Computed values

- Au2PdSn in I-4m2, (100) surface, 4.1 Å film: HSE12s (remark: doubtful) near-Fermi-level density of states (DOS, window half-width ≈ 0.2 eV) 0.262 states/eV per atom
- tetragonal Sn2Ru in I4/mcm, No. 140, W replacing Sn (W_Sn), W doping level: 25%: HSEsol+SOC near-Fermi-level density of states (DOS, window half-width ≈ 0.4 eV) 0.414 states/eV per atom